First-principles data

compound  system  functional  remark  Ga 2p binding energy relative to the average for gallium in the defect-free film [eV]
amorphous In-Ga mixed oxide with a molar In-to-Ga ratio of 1:2  Ga atom (neighbours O at 1.81, 1.84, 1.85 and 1.89 Å; nearest metal Ga at 2.91 Å), quenched, defect-free, sample ID 4  HSE06 ΔSCF on r2SCAN geometries  not checked against measurements; a learned potential made the glass  -0.24
amorphous Ga-Zn mixed oxide with a molar Ga-to-Zn ratio of 5:1  Ga atom (neighbours O at 1.81, 1.85 and 1.85 Å; H at 1.62 Å; nearest metal Ga at 3.09 Å; 1.62 Å from the defect) at an O vacancy holding two H (charge 0; as two H on metals; the missing O was bonded to 3 Ga; nearest metals Ga at 1.8 Å, Ga at 2.1 Å, Ga at 2.2 Å, Ga at 3.1 Å and Zn at 3.4 Å)  r2SCAN ΔSCF  not checked against measurements; a learned potential made the glass  -0.24